Task: estimate the r²SCAN+SOC result for ordered Ba0.5Ca0.5AuAg [P-3m1].
Answer: cell volume per atom 25.6 Å³/atom

Task: estimate the AM05 result for MgTiZnGa [Pmmm].
Answer: cell volume per atom 15.8 Å³/atom

Q: What does r2SCAN give for SrBaO2 [I41/amd]?
A: The cell volume per atom is 19.3 Å³/atom.

Task: estimate the HISS result for CuTl3Sb2Te2 [P-4m2].
Answer: cell volume per atom 33.6 Å³/atom

Q: What does r²SCAN+SOC give for Ta2NbB4 [Immm]?
A: The cell volume per atom is 10.3 Å³/atom.

Q: What does r2SCAN give for ZnRhF6 [R-3]?
A: The cell volume per atom is 12.2 Å³/atom.

Task: estimate the MACE-MPA-0+D3(BJ) (machine-learned potential) result for Sr4S3Se [P4/mmm] (at 0.5 GPa).
Answer: cell volume per atom 27.4 Å³/atom

Task: estimate the HSE06+D3(BJ) result for HfSe2Br2 [P-1].
Answer: cell volume per atom 26.2 Å³/atom